{"formula": "an O vacancy near the interface of SiO2 on Si0.5Ge0.5(001) strained to Si", "case": "0.9 Å into the Si0.5Ge0.5 from interface 1, total charge 0, reaction: Si-Si + HF → Si-F + H-Si", "xc": "r2SCAN", "remark": "one path at one site in one model; not checked against measurements", "energy of the transition state relative to the neutral site alone and HF in the gas [eV]": 0.72, "energy of the final state relative to the neutral site alone and HF in the gas [eV]": -1.71}
{"formula": "V_O near the SiO₂/relaxed Si₀.₂₅Ge₀.₇₅(001) interface", "case": "0.1 Å into the Si0.25Ge0.75 from interface 1, total charge 0, reaction: Si-Si + HF → Si-F + H-Si", "xc": "r2SCAN", "remark": "one path at one site in one model; an end point may not be fully relaxed; not checked against measurements", "energy of the transition state relative to the neutral site alone and HF in the gas [eV]": 1.55}
{"formula": "a regular Al-O bond near the interface of Al2SiO5 on GaN(0001)", "case": "1.4 Å into the amorphous Al2SiO5 from interface 1, the Ga face, (0001), of GaN against Al2SiO5, total charge 0, reaction: among the atoms of Al-O + HF, a step that breaks O-H, O-Al, O-Al, Al-F, Al-O and Al-F and forms O-H, Al-O, Al-F and Al-O", "xc": "r2SCAN", "remark": "one path at one site in one model; a more direct path may be much lower; an end point may not be fully relaxed; more than one step, with one saddle converged; not checked against measurements", "energy of the transition state relative to the neutral site alone and HF in the gas [eV]": 1.29}
{"formula": "regular In–O bond near the Al₂O₃/cation-terminated In₀.₅Ga₀.₅As(001) interface", "case": "0.5 Å into the amorphous Al2O3 from interface 1, the upper cation-terminated (001) face of In0.5Ga0.5As against Al2O3, total charge 0, reaction: among the atoms of In-O + HF, a step that breaks In-O and F-H and forms O-H", "xc": "HISS", "remark": "one path at one site in one model; a more direct path may be much lower; not checked against measurements", "energy of the transition state relative to the neutral site alone and HF in the gas [eV]": 0.75}
{"formula": "regular Al-O bond near the interface of amorphous Al₂O₃ on monolayer MoS₂", "case": "2.1 Å into the amorphous Al2O3 from interface 1, total charge 0, reaction: among the atoms of Al-O + HF, a step that breaks Al-O, Al-O, Al-O and O-H and forms Al-O, Al-O and O-H", "xc": "HSE06+D3(BJ)", "remark": "one path at one site in one model; a more direct path may be much lower; may include a change elsewhere in the stack; not checked against measurements", "energy of the transition state relative to the neutral site alone and HF in the gas [eV]": 0.50}
{"formula": "vacant O site near the boundary between HfO₂/SiO₂ and a Si₀.₅Ge₀.₅(001) layer constrained to the in-plane Si lattice constant", "case": "0.3 Å into the Si0.5Ge0.5 from interface 1, the upper (001) face of Si0.5Ge0.5 against SiO2, total charge 0, reaction: Si-Si + HF → Si-F + H-Si", "xc": "HSE06", "remark": "one path at one site in one model; an end point may not be fully relaxed; more than one step, with one saddle converged; not checked against measurements", "energy of the transition state relative to the neutral site alone and HF in the gas [eV]": 1.70}